Ba2FeCrO5 (Ima2) was studied in r2SCAN+U, where its E_form equals -2.54 eV atom⁻¹.